GGA-PBEsol run on trivanadium tetrasulfide (110) surface (No. 12), 15.3 Å thick (remark: not the ground state) finished: average nearest-neighbour interatomic distance = 2.283 Å, slab thickness between the outermost nuclei = 14.67 Å, shortest nearest-neighbor distance = 2.201 Å
r²SCAN run on Ta5W (P4/mmm), (101) surface, 12.4 Å film finished: average nearest-neighbour interatomic distance = 2.755 Å, slab thickness between the outermost nuclei = 11.03 Å, shortest nearest-neighbor distance = 2.631 Å
r²SCAN run on W3Ta (010) surface (No. 71), 9.0 Å thick finished: average nearest-neighbour interatomic distance = 2.705 Å, slab thickness between the outermost nuclei = 6.804 Å, shortest nearest-neighbor distance = 2.670 Å
r²SCAN run on CoNi2 (I41/amd), (001) surface, 10.3 Å film finished: average nearest-neighbour interatomic distance = 2.421 Å, slab thickness between the outermost nuclei = 8.604 Å, shortest nearest-neighbor distance = 2.406 Å
r²SCAN run on V10Mn (C2/m), (001) surface, 4.9 Å film (remark: doubtful) finished: average nearest-neighbour interatomic distance = 2.402 Å, slab thickness between the outermost nuclei = 4.224 Å, shortest nearest-neighbor distance = 2.292 Å
r²SCAN run on Zr3Fe2Rh (P4/mmm), (101) surface, 12.0 Å film finished: average nearest-neighbour interatomic distance = 2.703 Å, slab thickness between the outermost nuclei = 11.07 Å, shortest nearest-neighbor distance = 2.637 Å
GGA-PBEsol run on ZnAgTi4, slab model of the (110) surface, approximately 8 Å thick, with Li on the outermost Ag sites finished: average nearest-neighbour interatomic distance = 2.698 Å, thickness between the outermost atoms = 6.585 Å, distance from a substituted site to the nearest host atom in the film = 2.950 Å
GGA-PBEsol run on Co4Cr (001) surface (No. 87), 3.4 Å thick (remark: doubtful: the cells may differ in a second way, such as a distortion that only some of them made, so their differences needn't come from the stated change) finished: average nearest-neighbour interatomic distance = 2.327 Å, slab thickness between the outermost nuclei = 2.297 Å, shortest nearest-neighbor distance = 2.258 Å
GGA-PBEsol run on Ru2BaBP (100) surface (No. 107), 8.0 Å thick finished: average nearest-neighbour interatomic distance = 2.327 Å, slab thickness between the outermost nuclei = 6.316 Å, shortest nearest-neighbor distance = 2.018 Å
HSE06 run on ZnHg2Te3 (010) surface (No. 9), 20.3 Å thick finished: average nearest-neighbour interatomic distance = 2.702 Å, slab thickness between the outermost nuclei = 18.73 Å, shortest nearest-neighbor distance = 2.590 Å
GGA-PBEsol run on AuBa (100) surface (No. 62), 4.1 Å thick finished: average nearest-neighbour interatomic distance = 3.090 Å, slab thickness between the outermost nuclei = 2.783 Å, shortest nearest-neighbor distance = 3.036 Å
GGA-PBEsol run on V2Pt3Zn (P4/mmm), (101) surface, 10.6 Å film finished: average nearest-neighbour interatomic distance = 2.590 Å, slab thickness between the outermost nuclei = 9.559 Å, shortest nearest-neighbor distance = 2.433 Å
r²SCAN run on CoNiAs (P-62m), (10-10) surface, 20.8 Å film finished: average nearest-neighbour interatomic distance = 2.293 Å, slab thickness between the outermost nuclei = 19.32 Å, shortest nearest-neighbor distance = 2.234 Å
HSE06 run on LaBrI2 (110) surface (No. 11), 11.6 Å thick finished: average nearest-neighbour interatomic distance = 3.163 Å, slab thickness between the outermost nuclei = 11.17 Å, shortest nearest-neighbor distance = 2.973 Å
r²SCAN run on In2Au5Sb2 (11-20) surface (No. 164), 8.2 Å thick finished: average nearest-neighbour interatomic distance = 2.754 Å, slab thickness between the outermost nuclei = 6.479 Å, shortest nearest-neighbor distance = 2.711 Å
r²SCAN run on AlInBSb3 (010) surface (No. 44), 4.2 Å thick finished: average nearest-neighbour interatomic distance = 2.454 Å, slab thickness between the outermost nuclei = 5.530 Å, shortest nearest-neighbor distance = 2.194 Å